DD-RSH-CAM (Thomas-Fermi range) gives amorphous gallium tin zinc oxide with Ga:Sn:Zn = 1:2:4 (remark: a learned potential made the glass; this method's gaps are too wide, to judge by measurements; larger cells give narrower gaps) a theoretical bandgap with tail states included of 4.21 eV.
DD-PBE0 predicts that amorphous indium magnesium zinc oxide with In:Mg:Zn = 3:1:2 (remark: a learned potential made the glass; larger cells give narrower gaps) has a theoretical bandgap with tail states included of 2.94 eV.